crystal  functional  log10 of the forward rate constant in s⁻¹ at 200 °C, per site at unit coverages  log10 of the forward rate constant in s⁻¹ at 300 °C, per site at unit coverages  log10 of the forward rate constant in s⁻¹ at 400 °C, per site at unit coverages  base-10 logarithm of the per-site reverse rate constant in s⁻¹ at 300 °C and unit coverages
step in which adsorbed CH2CNCH and adsorbed O react to give adsorbed CHCNCH and adsorbed OH on Ir(111)  harmonic transition-state theory on RPBE//rev-vdW-DF2  1.7  3.7  5.1  3.8